Computed values

Q: What does r2SCAN meta-GGA give for interstitial H in amorphous In-Ga-Sn oxide (In:Ga:Sn = 4:1:1) (155-atom sample no. 5, Fermi level at the conduction band minimum, against ½H2) (remark: a learned potential made the glass; the activation energy is too high, to judge by measurements on In-Ga-Zn oxides)?
A: The lowest formation energy plus long-range migration barrier (charge +1) is -0.30 eV.

Q: What does RPBE ΔSCF on r²SCAN+rVV10 geometries give for a C atom (bonded to 3 H and C; one of 4 alike) of intact adsorbed SiH3(NiPr2) on bare W(110) surface (surface concentration Γ = 0.88 nm⁻²) (remark: its lab check passed, but had no case like this; partly dissociated, with a bond stretched by over 18%; at best metastable, as a reacted form is lower; the hole is probably overscreened in this small cell)?
A: The core-level C 1s binding energy (from the Fermi level, calibrated to one measured line) is 285.13 eV.

Q: What does HISS give for substitutional O on an As site near the Al2O3/In0.5Ga0.5As(001) interface with As-terminated In0.5Ga0.5As (9.4 Å into the In0.5Ga0.5As from interface 2, the lower As-terminated (001) face of In0.5Ga0.5As against Al2O3, at a site bonded to 2 Ga + 2 In) (remark: one site in one model; the same calculation in HSE06 missed its lab check)?
A: The effective correlation energy U (charge 0) is -0.27 eV.

Task: estimate the optB88-vdW on rev-vdW-DF2 geometries result for an ordered monolayer of the alcohol C10H5F17O (R-OH → RO* + H*, R = 1H,1H,2H,2H-perfluorodecyl, H* on a surface anion) on pristine (10-10) face of GaN (remark: this kind of calculation missed its lab check).
Answer: packing density with the lowest energy per molecule (out of 2.03, 2.43 and 3.04) 2.03 molecules/nm²

Q: What does PBE0-D3(BJ)//ωB97X-D3(BJ) give for the reactant complex of the gas-phase ligand exchange Co(tmeda)Cl2 + SiH2I2 → Co(tmeda)ClI + SiH2ClI (quartet; tmeda: tetramethylethylenediamine) (remark: not checked against measurements)?
A: The enthalpy at 298 K relative to the separated reactants is -25.6 kJ/mol.

Q: What does r2SCAN meta-GGA give for the B_C–B_Si center in β-silicon carbide (3C polytype, charge 0, C3v symmetry, atom: the defect's B nearest to Si, with 3 Si as neighbours)?
A: The single-atom (Einstein) wavenumber (stiffest axis, with all other atoms held) is 809 cm-1, the single-atom (Einstein) wavenumber (middle axis, with all other atoms held) is 808 cm-1 and the single-atom (Einstein) wavenumber (softest axis, with all other atoms held) is 410 cm-1.

Task: estimate the r²SCAN+rVV10 result for the reaction Se-Se + H2 → Se-H + H-Se of one molecule with one Se-Se bond in amorphous phase of As2Se3 (minimum from a search over such bonds) (remark: this method missed its lab check on reaction energies; a learned potential made the glass).
Answer: reaction energy (from the free gas and the empty glass, negative if favourable) 0.00 eV

Q: What does harmonic transition-state theory on r²SCAN+rVV10//rev-vdW-DF2 give for the dissociation step *CHCCHCC → *CHCCHC + *C on the (100) facet of Ir (remark: the same calculation in rev-vdW-DF2 missed its lab check on barriers)?
A: The log10 of the forward rate constant in s⁻¹ (200 °C) is 0.0, the log10 of the forward rate constant in s⁻¹ (300 °C) is 2.3, the log10 of the forward rate constant in s⁻¹ (400 °C) is 3.9 and the log10 of the backward rate constant in s⁻¹ (300 °C, per site at unit coverages) is -4.1.

Q: What does r2SCAN meta-GGA give for a Zn atom (bonded to 4 O at 1.92 to 2.02 Å) (the higher in coupling of 2 such) in amorphous oxide of In and Zn in the atomic ratio 1:5 (melt-quench model no. 5, without defects) (remark: such values missed their lab check; a learned potential made the glass)?
A: The quadrupole coupling C_Q of ⁶⁷Zn is -14.7 MHz and the field-gradient asymmetry η is 0.88.

Q: What does r²SCAN molecular dynamics give for the recoil ejection of HfF from the surface of initially bare monoclinic HfO2(-111), then modified (O replaced by 2 F: 3.1 per nm²) (kick along the outward normal to the group HfF as a whole with ligands that it shared with its neighbours, which has 4 Hf-O, 2 Hf-F and 1 F-Hf bonds to the surface and whose Hf lies 1.78 Å below the highest atom, 1.31 nm² cell at 0 K) (remark: not checked against measurements)?
A: The outward kinetic energy left to the HfF2O once it has escaped (estimated after a recoil of 17.88 eV) is 1.73 eV, the outward kinetic energy left to the HfF2O once it has escaped (estimated after a recoil of 20.44 eV) is 3.85 eV and the outward kinetic energy left to the HfF2O once it has escaped (estimated after a recoil of 31 eV) is 11.19 eV.

Q: What does r²SCAN+rVV10 with PBEsol's Born charges and ε∞ give for perovskite BaZrO3 with 1 Mg for Zr and 1 O vacancy in 8 formula units (lowest arrangement found, stress-free, space group P4mm, pseudocubic axes a ≤ b ≤ c, single domain at 0 K and fixed strain) (remark: this method missed its lab check; functionals disagree on whether it's polar; its symmetry isn't settled)?
A: The lowest principal static permittivity is 37.8, the middle principal static permittivity is 37.8 and the highest principal static permittivity is 42.9.

Task: estimate the RPBE//rev-vdW-DF2 result for the decomposition of chemisorbed or physisorbed COOH to surface-bound CO2 and H on Si/Ti-terminated Ti5Si3(0001) (remark: not checked against measurements; the program warned about an electronic state).
Answer: reaction energy (each species adsorbed separately) -1.80 eV